DFT results

## amorphous InGaZnO4 network, one H2O molecule
r²SCAN on r²SCAN+rVV10 geometries results
remark: not checked against measurements; a learned potential made the glass; for the intact gas, which may also react with the glass; may be too low, as a cell with no path isn't counted; in some cells the gas reacts beyond the saddle
barrier to permeation (highest point of the easiest path through the glass, relative to the free gas, median from one cell): 2.83 eV
barrier to diffusion (highest point of the easiest path through the glass, relative to the lowest site, median from one cell): 2.99 eV

## (101)-oriented α-cristobalite SiO2 with a single-silanol surface concentration of 4.9 × 10¹⁴ cm⁻², C atom (in C7H11Ru; bonded to 3 C and Ru; one of 2 alike) of the adsorbed product of the step O-H* + Ru(EtCp)(dmpd) → O-Ru(dmpd)* + EtCpH (dmpd = 2,4-dimethylpentadienyl), coverage 0.61 per nm²
HSE06 ΔSCF on r²SCAN+rVV10 geometries results
remark: its lab check passed, but had no case like this; the product may have lower forms
C 1s binding energy (referenced to the vacuum level of the adsorbate-free surface, calibrated to one measured line): 290.84 eV